{"formula": "substitutional P at the Co site 3.8 Å below the Si-terminated CoSi2(111) surface", "xc": "rev-vdW-DF2", "remark": "this method missed its lab check on pure metals; the thin clean slab is slightly more stable with its upper planes slid", "energy to replace one cobalt atom with phosphorus, referred to gaseous PH3 less 3/2 H2 and to ferromagnetic solid cobalt [eV]": 1.27}
{"formula": "S_Rh in the first atomic plane of stepped Rh(211)", "xc": "RPBE on rescaled rev-vdW-DF2 geometries", "remark": "the same calculation in rev-vdW-DF2 missed its lab check on pure metals", "S_Rh defect formation energy with chemical potentials from gas-phase H2S minus H2 for S and the elemental solid for Rh [eV]": -1.25}
{"formula": "W at an Ru site in a-Ru37Ta37N26", "case": "site-averaged", "xc": "r²SCAN", "remark": "not checked against measurements; a learned potential made the glass; only 2 sites gave a value", "substitutional formation energy referenced to bulk W and bulk Ru [eV]": 0.74}
{"formula": "Cu(111) with one Cu atom 2.1 Å below the surface replaced by N", "case": "N moves off-site on relaxation", "xc": "rev-vdW-DF2", "remark": "this method missed its lab check on pure metals", "E_form(N_Cu) with respect to NH3(g) − 3/2 H2(g) and solid Cu [eV]": 3.22, "E_segr from a like site at 4.1 Å depth to this site (negative if exothermic) [eV]": -0.23}
{"formula": "B_Si defect 3.4 Å beneath the Si/Ti-terminated (210) surface of TiSi", "case": "axes b < c < a", "xc": "r2SCAN+rVV10 on rescaled rev-vdW-DF2 geometries", "remark": "the same calculation in rev-vdW-DF2 missed its lab check on pure metals", "E_form(B_Si) with respect to BH3(g) − 3/2 H2(g) and solid Si [eV]": -0.62, "E_segr from a like site at 5.0 Å depth to this site (negative if exothermic) [eV]": -0.11}
{"formula": "Ni/Si-terminated NiSi(111) with one Si atom in the outermost plane replaced by H", "case": "axes b < a < c, H sits at the side of the vacancy, whose formation is included", "xc": "r2SCAN+rVV10 on rescaled rev-vdW-DF2 geometries", "remark": "the same calculation in rev-vdW-DF2 missed its lab check on pure metals", "substitution energy (H taken from gaseous ½ H2, Si returned to solid Si) [eV]": 0.65, "E_segr from a like site at 4.9 Å depth to this site (negative if exothermic) [eV]": -0.97}
{"formula": "substitutional F at a lattice site 0.8 Å below the stepped Ru(10-15) surface", "case": "F moves off-site on relaxation", "xc": "r2SCAN+rVV10 on rescaled rev-vdW-DF2 geometries", "remark": "the same calculation in rev-vdW-DF2 missed its lab check on pure metals; metastable, as the impurity lies lower away from the site", "substitution energy ΔE_sub (F source: HF gas minus 0.5 H2, Ru sink: solid Ru) [eV]": 1.05, "E_segr from a like site at 3.9 Å depth to this site (negative if exothermic) [eV]": -3.34}
{"formula": "S in place of one Al atom in the top plane of the Al/Sc-terminated Al3Sc(111) surface", "xc": "r2SCAN+rVV10 on rescaled rev-vdW-DF2 geometries", "remark": "the same calculation in rev-vdW-DF2 missed its lab check on pure metals; metastable, as the impurity lies lower away from the site", "S_Al defect formation energy with chemical potentials from gas-phase H2S minus H2 for S and the elemental solid for Al [eV]": -1.10, "E_segr from a like site at 4.9 Å depth to this site (negative if exothermic) [eV]": -1.41}
{"formula": "substitutional Br on one Al site 1.1 Å below the Al-terminated Al3Ti(110) surface", "case": "Br moves off-site on relaxation", "xc": "r2SCAN+rVV10 on rescaled rev-vdW-DF2 geometries", "remark": "the same calculation in rev-vdW-DF2 missed its lab check on pure metals", "substitution energy ΔE_sub (Br source: HBr gas minus 0.5 H2, Al sink: solid Al) [eV]": 0.70, "E_segr from a like site at 4.0 Å depth to this site (negative if exothermic) [eV]": -1.32}
{"formula": "W-substituted θ-CuAl2(001) (Al-terminated, one Al → W, site depth 4.7 Å)", "xc": "BEEF-vdW on rescaled rev-vdW-DF2 geometries", "remark": "the same calculation in rev-vdW-DF2 missed its lab check on pure metals", "ΔE_sub (W from W(s), Al to Al(s)) [eV]": 1.19}
{"formula": "substitutional Sb at the Pt site 1.0 Å below the Si-terminated PtSi(011) surface", "case": "b < a < c setting, Sb relaxes off-site", "xc": "BEEF-vdW on rescaled rev-vdW-DF2 geometries", "remark": "the same calculation in rev-vdW-DF2 missed its lab check on pure metals", "E_form(Sb_Pt) with respect to SbH3(g) − 3/2 H2(g) and solid Pt [eV]": -0.07}
{"formula": "N_Ir in the first atomic plane of stepped Ir(211)", "case": "N moves off-site on relaxation", "xc": "r2SCAN+rVV10 on rescaled rev-vdW-DF2 geometries", "remark": "the same calculation in rev-vdW-DF2 missed its lab check on pure metals", "E_form(N_Ir) with respect to NH3(g) − 3/2 H2(g) and solid Ir [eV]": 1.07, "E_segr from a like site at 4.6 Å depth to this site (negative if exothermic) [eV]": -3.66}
{"formula": "Ni in place of one Mo atom 4.0 Å below the stepped Mo(321) surface", "xc": "RPBE on rescaled rev-vdW-DF2 geometries", "remark": "the same calculation in rev-vdW-DF2 missed its lab check on pure metals", "substitution energy relative to bulk Mo and ferromagnetic bulk Ni [eV]": 0.80}
{"formula": "Ag in place of one Mo atom 2.4 Å below the Si-terminated Mo3Si(110) surface", "xc": "rev-vdW-DF2", "remark": "this method missed its lab check on pure metals", "ΔE_sub (Ag from Ag(s), Mo to Mo(s)) [eV]": 2.42, "E_segr from a like site at 4.1 Å depth to this site (negative if exothermic) [eV]": -0.31}
{"formula": "P substituting for one Ti atom at a depth of 3.8 Å in Si/Ti-terminated Ti5Si3(0001)", "xc": "BEEF-vdW on rescaled rev-vdW-DF2 geometries", "remark": "the same calculation in rev-vdW-DF2 missed its lab check on pure metals", "E_form(P_Ti) with respect to PH3(g) − 3/2 H2(g) and solid Ti [eV]": 1.82}
{"formula": "substitutional Cl on the Ta site 3.7 Å below the N-terminated ε-TaN(10-11) surface", "case": "Cl moves off-site on relaxation", "xc": "BEEF-vdW on rescaled rev-vdW-DF2 geometries", "remark": "the same calculation in rev-vdW-DF2 missed its lab check on pure metals; metastable, as a structure with a displaced host atom lies over 1 eV lower", "substitution energy ΔE_sub (Cl source: HCl gas minus 0.5 H2, Ta sink: solid Ta) [eV]": 7.24}